DFT results

Ba3As2O (Pbam) | r2SCAN+rVV10 | elastic tensor component C44 29.5 GPa | elastic tensor component C55 30.6 GPa | elastic tensor component C66 18.4 GPa